According to SCAN+rVV10, Na<sub>Ti</sub> in ZrTiSe<sub>4</sub> (P2/m, No. 10) (12.5% Na substitution) has a density of states within about 0.4 eV of the Fermi level of 0.262 states/eV per atom.
At the DFT-r2SCAN level, V<sub>Mn</sub><sup>0</sup> (14-fold site) in Mn<sub>4</sub>C (Pm-3m, No. 221) (40-atom supercell) shows a density of states within about 0.4 eV of the Fermi level of 0.747 states/eV per atom and a spin polarisation near the Fermi level of -29.19 %.